compound  space group  functional  average distance from Sr to its 18 nearest neighbors [angstrom]
BaSrRh2Co2Sn4  Imma  DFT (r2SCAN)  3.519
Ba2SrAu3Zn6Ga3  Fmm2, orthorhombic  DFT (r2SCAN)  3.509